Computed values

At the G0W0@r2SCAN (with r2SCAN's spin-orbit coupling added) level, Bi2Se3 (C2/m) shows a minimum vertical band gap from one-shot GW with spin-orbit coupling of 0.69 eV and a lowest direct bandgap relative to the fundamental bandgap (one-shot GW with spin-orbit interaction) of 0.03 eV.